CdSnSi$_2$O$_7$ [C2, monoclinic] was studied in PBE0@PBE, where its calculated band-gap energy equals 5.06 eV. TaIr$_2$Ag [Fm$\bar{3}$m, cubic] was studied in RPBE (remark: doubtful), where its mean density of states in a window of roughly ±0.2 eV centred on E$_F$ equals 0.237 states/eV per atom.